TaO(PO4) (tantalum oxyphosphate) [Pnma, No. 62], n-type carriers by r2SCAN+SOC -> Seebeck coefficient at 600 K (doping 1e+18 per cm³) -709 μV/K, Seebeck coefficient at 600 K (doping 1e+19 per cm³) -510 μV/K, Seebeck coefficient at 600 K (doping 1e+20 per cm³) -313 μV/K, Seebeck coefficient at 600 K (doping 1e+21 per cm³) -110 μV/K
Hf2ZrPd4Sb4 [I-42m], electrons by HSE06+SOC -> Seebeck coefficient at 600 K (doping 1e+18 per cm³) -644 μV/K, Seebeck coefficient at 600 K (doping 1e+19 per cm³) -448 μV/K, Seebeck coefficient at 600 K (doping 1e+20 per cm³) -265 μV/K, Seebeck coefficient at 600 K (doping 1e+21 per cm³) -113 μV/K
TlMo3Te3 [P63/m, No. 176], holes by HSE06+SOC -> Seebeck coefficient at 600 K (doping 1e+18 per cm³) 8 μV/K, Seebeck coefficient at 600 K (doping 1e+19 per cm³) 8 μV/K, Seebeck coefficient at 600 K (doping 1e+20 per cm³) 5 μV/K, Seebeck coefficient at 600 K (doping 1e+21 per cm³) -22 μV/K
Zr3WN6 [Cmc21], holes by HSE06+SOC -> Seebeck coefficient at 600 K (doping 1e+18 per cm³) 728 μV/K, Seebeck coefficient at 600 K (doping 1e+19 per cm³) 530 μV/K, Seebeck coefficient at 600 K (doping 1e+20 per cm³) 332 μV/K, Seebeck coefficient at 600 K (doping 1e+21 per cm³) 142 μV/K
CaGaSbO5 [C2/c, No. 15], holes by HSE06+SOC -> Seebeck coefficient at 600 K (doping 1e+18 per cm³) 765 μV/K, Seebeck coefficient at 600 K (doping 1e+19 per cm³) 567 μV/K, Seebeck coefficient at 600 K (doping 1e+20 per cm³) 369 μV/K, Seebeck coefficient at 600 K (doping 1e+21 per cm³) 178 μV/K
SmSF [P4/nmm], electrons by r2SCAN+SOC -> Seebeck coefficient at 600 K (doping 1e+18 per cm³) -478 μV/K, Seebeck coefficient at 600 K (doping 1e+19 per cm³) -283 μV/K, Seebeck coefficient at 600 K (doping 1e+20 per cm³) -112 μV/K
ordered Cd0.75Zn0.25O [P-43m, No. 215], holes by r2SCAN+SOC (remark: The undoped crystal's own electrons and holes change the coefficient by 10 μV/K or more up to 10¹⁹ per cm³ at 300 K, up to 10²⁰ at 600 K and up to 10²⁰ at 900 K, and the second set's often at heavier doping and lower temperature too. Those values, of which some even have their sign reversed, hang on the gap, and on giving electrons and holes the same relaxation time. r2SCAN usually makes a gap too narrow. HSE06 gives these bands a gap of 1.21 eV) -> Seebeck coefficient at 600 K (doping 1e+18 per cm³) -120 μV/K, Seebeck coefficient at 600 K (doping 1e+19 per cm³) 0 μV/K, Seebeck coefficient at 600 K (doping 1e+20 per cm³) 353 μV/K, Seebeck coefficient at 600 K (doping 1e+21 per cm³) 195 μV/K
K2B12H12 (potassium dodecahydro-closo-dodecaborate) [Fm-3, No. 202], n-type carriers by r2SCAN+SOC -> Seebeck coefficient at 600 K (doping 1e+18 per cm³) -511 μV/K, Seebeck coefficient at 600 K (doping 1e+19 per cm³) -315 μV/K, Seebeck coefficient at 600 K (doping 1e+20 per cm³) -137 μV/K